First-principles data

With DFT (PBE), we obtain for the (110) surface of Li2LuIn [Fm-3m] (4.8 Å film) (remark: doubtful) a near-Fermi-level density of states (DOS, window half-width ≈ 0.2 eV) of 0.482 states/eV per atom.

With DFT (PBEsol), we obtain for CoCuAl [I4mm] (remark: doubtful) a near-Fermi-level density of states (DOS, window half-width ≈ 0.2 eV) of 0.496 states/eV per atom.

Calculations on the (110) surface of RuNi [P4/mmm] (5.4 Å film) with DFT (PBEsol) yield a near-Fermi-level density of states (DOS, window half-width ≈ 0.2 eV) of 1.618 states/eV per atom.

Calculations on the (100) facet of orthorhombic CoFeB2 [Pmn21] (7.5 Å slab) with DFT (PBE) yield a near-Fermi-level density of states (DOS, window half-width ≈ 0.2 eV) of 0.619 states/eV per atom, a degree of spin polarisation around E_F of -46.61 % and a maximum atom-resolved spin moment of 2.045 Bohr magnetons.

With RPBE, we obtain for Li3In [Fm-3m] a near-Fermi-level density of states (DOS, window half-width ≈ 0.2 eV) of 0.399 states/eV per atom and a Fermi velocity averaged over the Fermi surface of 8.508 10⁵ m/s.

Calculations on WMo [Cmmm] with vdW-DF yield a near-Fermi-level density of states (DOS, window half-width ≈ 0.2 eV) of 0.550 states/eV per atom.

With WC, we obtain for a (100) film of VO2 (about 11 Å thick, with Se for the outermost O) a near-Fermi-level density of states (DOS, window half-width ≈ 0.2 eV) of 0.468 states/eV per atom, a degree of spin polarisation around E_F of 80.35 % and a maximum atom-resolved spin moment of 1.306 Bohr magnetons.

Calculations on NbMo2 [Fmmm] with DFT (r2SCAN) yield a near-Fermi-level density of states (DOS, window half-width ≈ 0.2 eV) of 0.496 states/eV per atom and a Fermi velocity averaged over the Fermi surface of 8.337 10⁵ m/s.

Calculations on the (10-10) facet of NiAs-type NiBi (3.6 Å slab) with DFT (PBEsol) yield a near-Fermi-level density of states (DOS, window half-width ≈ 0.2 eV) of 1.319 states/eV per atom.

Calculations on the (010) facet of monoclinic ZrHfCo4Si4 [C2/m] (7.5 Å slab) with DFT (PBE) yield a near-Fermi-level density of states (DOS, window half-width ≈ 0.2 eV) of 1.014 states/eV per atom.

With DFT-LDA, we obtain for tetragonal Pb4AuRh [I422] a near-Fermi-level density of states (DOS, window half-width ≈ 0.2 eV) of 0.489 states/eV per atom.

With vdW-DF-cx, we obtain for the (100) facet of tetragonal NiCoHfSi2 [I-4m2] (3.7 Å slab) a near-Fermi-level density of states (DOS, window half-width ≈ 0.2 eV) of 0.603 states/eV per atom.

Calculations on the (11-20) facet of rhombohedral cadmium tin arsenide [R-3m] (6.0 Å slab) with DFT-LDA yield a near-Fermi-level density of states (DOS, window half-width ≈ 0.2 eV) of 0.805 states/eV per atom.

Calculations on hexagonal PbTaSe2 [P-6m2] with DFT-LDA (remark: doubtful) yield a near-Fermi-level density of states (DOS, window half-width ≈ 0.2 eV) of 0.364 states/eV per atom.

Calculations on the (0001) facet of rhombohedral Ta3Zr2 [R-3m] (14.6 Å slab) with DFT (PBE) yield a near-Fermi-level density of states (DOS, window half-width ≈ 0.2 eV) of 1.511 states/eV per atom.

Calculations on the (001) surface of WMoC [P21/c] (12.1 Å film) with DFT (PBEsol) yield a near-Fermi-level density of states (DOS, window half-width ≈ 0.2 eV) of 0.578 states/eV per atom.

With DFT (r2SCAN), we obtain for the (111) facet of L12 Ga3Lu (4.8 Å slab) (remark: doubtful) a near-Fermi-level density of states (DOS, window half-width ≈ 0.2 eV) of 0.452 states/eV per atom.

With DFT (r2SCAN), we obtain for the (100) facet of B11 AgTi [P4/nmm] (7.2 Å slab) a near-Fermi-level density of states (DOS, window half-width ≈ 0.2 eV) of 0.808 states/eV per atom.

Calculations on hexagonal IrMn3 [P63/mmc] with RPBE yield a near-Fermi-level density of states (DOS, window half-width ≈ 0.2 eV) of 1.129 states/eV per atom.

With DFT (r2SCAN), we obtain for the (100) surface of LuOs2Si2 [I4/mmm] (6.2 Å film) a near-Fermi-level density of states (DOS, window half-width ≈ 0.2 eV) of 0.693 states/eV per atom.

Calculations on the (110) surface of Fe2CoMn [P4/mmm] (5.9 Å film) with DFT (r2SCAN) yield a near-Fermi-level density of states (DOS, window half-width ≈ 0.2 eV) of 0.754 states/eV per atom, a degree of spin polarisation around E_F of -43.21 % and a maximum atom-resolved spin moment of 3.619 Bohr magnetons.

Calculations on the (111) surface of Ni [Fm-3m] (5.9 Å film) with DFT (PBE) yield a near-Fermi-level density of states (DOS, window half-width ≈ 0.2 eV) of 1.734 states/eV per atom, a degree of spin polarisation around E_F of -81.89 % and a maximum atom-resolved spin moment of 0.752 Bohr magnetons.

With DFT (PBE), we obtain for the (100) facet of orthorhombic PdTiSi2 [Pmn21] (7.8 Å slab) a near-Fermi-level density of states (DOS, window half-width ≈ 0.2 eV) of 0.564 states/eV per atom.

Calculations on the (110) surface of rock-salt TiN [Fm-3m] (4.5 Å film) with DFT-LDA yield a near-Fermi-level density of states (DOS, window half-width ≈ 0.2 eV) of 0.545 states/eV per atom.